Computed values

* SiO$_{2}$ (space group P1, triclinic): BLYP+D4 energy relative to the C2 structure 0.00 meV/atom